DFT results

r2SCAN gives the N_i–N_i pair in 4H-SiC in P6_3mc (polytype 4H, defect charge -2, C position with 4-fold Si coordination at 1.88-1.90 Å) (remark: such values missed their lab check) a Si 2p binding-energy shift from the defect-free crystal in the initial-state approximation (average of 2 atoms 2.7 Å from the defect center) of -0.98 eV, a Si 2p XPS binding energy shift from the pristine host (initial-state approximation, one atom 2.8 Å away from the defect center) of -0.85 eV, an average initial-state C 1s core-level shift (CLS, binding-energy scale) from pristine bulk for 2 atoms in the shell 3.0 Å from the defect center, lower in value of the shell's 2 environments of -1.27 eV, an initial-state C 1s core-level binding energy shift relative to the pristine crystal for an atom 3.0 Å from the defect center (higher value of 2 inequivalent site types at that distance) of -1.23 eV, an initial-state C 1s ΔBE referenced to the defect-free host (1 atom, distance to defect center 3.6 Å, algebraic minimum over 2 nonequivalent sites at that distance) of -1.24 eV and an initial-state C 1s core-level binding energy shift relative to the pristine crystal for an atom 3.6 Å from the defect center (higher value of 2 inequivalent site types at that distance) of -0.83 eV.